At the PBEsol at r2SCAN's lattice level, O on P's site in zinc-blende GaP (F-43m) (charge +1, C3v symmetry, local vibrational mode: the highest of 2 found about its light atoms, 2-fold degenerate) (remark: may lie within the host's longitudinal optical band) shows an ω_harm (64-site cell, 1 k-point) of 397 cm-1.
At the PBEsol level, the band of the antisymmetric C-H stretch of CH3 bonded to N (the 2nd highest in wavenumber of 3 such; 2 modes per cell) at the reacting site before the step O-H* + (O)2Hf(NEtMe)2* → (O)3Hf(NEtMe)* + HNEtMe (earlier: Hf(NEtMe)4 binds at O-H and loses NEtMe as HNEtMe, then the grafted group loses NEtMe as HNEtMe to another O-H) on OH-terminated amorphous SiO2 (4.1 OH nm⁻²) (in-plane cell area of 1.5 nm²) (remark: such values missed their lab check in r2SCAN+rVV10; one small patch, and a learned potential made the glass) shows a harmonic vibrational frequency (intensity-weighted average) of 2972 cm-1.
At the r2SCAN level, magnesium incorporated on the indium sublattice paired with a hydrogen interstitial in cubic InP (F-43m, no. 216) (charge 0, C3v symmetry, local vibrational mode: the 8th highest of 8, 2-fold degenerate, in a phonon gap) (remark: its lab check passed, but had no case like this; the cell may be too small) shows a harm. freq. of 195 cm-1, a wavenumber ν̃ in the harmonic approximation for ²H on the defect's H site of 192 cm-1 and a harmonic mode frequency ω (defect Mg as ²⁶Mg instead of ²⁴Mg) of 194 cm-1.
According to r2SCAN+rVV10, the band of the scissor of NH2 bonded to Si (3 modes per cell) at the reacting site after the step N-H* + HfBr4 → N-HfBr3* + HBr on β-Si3N4(0001) with 6.0 NH2 and 6.0 NH per nm² (1.5 nm² cell) (remark: such values missed their lab check in r2SCAN+rVV10; the product may have lower forms) has a harmonic vibrational frequency (intensity-weighted average) of 1567 cm-1 and a harmonic vibrational frequency upon H-to-D isotopic substitution of 1171 cm-1.
According to r2SCAN+rVV10, the band of the antisymmetric C-H stretch of CH3 bonded to N (the 2nd highest in wavenumber of 3 such; 2 modes per cell) at the reacting site after the step Hf(NMe2)4 → Hf(NMe2)3* + NMe2* on p(2×2)-O on Ru(0001) at a quarter monolayer in hcp hollows (in-plane cell area of 1.0 nm²) (remark: such values missed their lab check in r2SCAN+rVV10; the product may have lower forms) has a harmonic vibrational frequency (intensity-weighted average) of 2994 cm-1, a 0→1 transition wavenumber (Morse oscillator estimate) of 2863 cm-1 and a harmonic vibrational frequency upon H-to-D isotopic substitution of 2216 cm-1.
At the r2SCAN level, boron incorporated on the gallium sublattice paired with a nitrogen vacancy defect in wurtzite GaN (P6_3mc, no. 186) (charge +3, Cs symmetry, local vibrational mode: the 3rd highest of 9, mostly of atoms other than the defect's B) shows a harm. freq. of 815 cm-1.
At the r2SCAN+rVV10 level, the band of the O-H stretch of hydrogen-bonded OH bonded to two Hf (the 3rd highest in wavenumber of 3 such; one mode per cell) at the reacting site before the step O-H* + (O)2HfCl2* → (O)3HfCl* + HCl (earlier: HfCl4 binds at O-H and loses Cl as HCl, then the grafted group loses Cl as HCl to another O-H; one surface proton had also moved) on hydroxylated m-HfO2(001) (7.6 μ-OH per nm²) (in-plane cell area of 1.1 nm²) (remark: such values missed their lab check in r2SCAN+rVV10) shows a harm. freq. of 3028 cm-1 and a harmonic vibrational frequency upon H-to-D isotopic substitution of 2208 cm-1.
At the rev-vdW-DF2 level, the band of the bend of NH bonded to C and two Mo (mixed with the bend of CH bonded to two C and Mo; the 3rd highest in wavenumber of 3 such; one mode per cell) at the reacting site after the step aniline → NHPh* + H* (aniline dissociates at a bond to H) on bare Mo(110) surface (in-plane cell area of 1.1 nm²) (remark: such values missed their lab check in r2SCAN+rVV10; the product may have lower forms) shows a harm. freq. of 704 cm-1.
At the PBEsol level, the band of the bend of OH bonded to three Al (the lower in wavenumber of 2 such; 4 modes per cell) at the reacting site before the step O-H* + HfCl4 → O-HfCl3* + HCl on hydroxylated α-Al2O3(1-102) slab bearing 4.1 terminal and 4.1 bridged OH per square nanometer of surface (in-plane cell area of 1.2 nm²) (remark: such values missed their lab check in r2SCAN+rVV10) shows a harmonic vibrational frequency (intensity-weighted average) of 1148 cm-1.
According to r2SCAN+rVV10, the band of the Si-O stretch of O bonded to three La and Si (mixed with the symmetric N-C stretch of CH3 bonded to N; the higher in wavenumber of 2 such; one mode per cell) at the reacting site after the step SiMe3(NMe2) → SiMe3* + NMe2* on clean h-La2O3(0001) surface (in-plane cell area of 1.2 nm²) (remark: such values missed their lab check in r2SCAN+rVV10; the product may have lower forms) has a harm. freq. of 896 cm-1 and a harmonic vibrational frequency upon H-to-D isotopic substitution of 871 cm-1.
At the PBEsol level, the band of the O-H stretch of hydrogen-bonded OH bonded to Hf and In (one mode per cell) at the reacting site before the step O-H* + O-HfCl3* → (O)2HfCl2* + HCl (earlier: HfCl4 binds at O-H and loses Cl as HCl) on OH-terminated amorphous InGaZnO4 (6.9 OH nm⁻²) (in-plane cell area of 1.2 nm²) (remark: such values missed their lab check in r2SCAN+rVV10; one small patch, and a learned potential made the glass) shows a harm. freq. of 2556 cm-1.
According to PBEsol, the band of the skeletal bend at CH bonded to two C and Hf (mixed with the antisymmetric Hf-C stretch of CH bonded to two C and Hf; skeletal bend at C bonded to three C and Hf; the 3rd highest in wavenumber of 3 such; one mode per cell) at the reacting site after the step Si-H* + Hf(MeCp)2Me(OMe) → Si-Hf(MeCp)2(OMe)* + CH4 on H-terminated Si(100)-(2×1) (one H per dimer atom) (in-plane cell area of 1.2 nm²) (remark: the product may have lower forms) has a harm. freq. of 360 cm-1.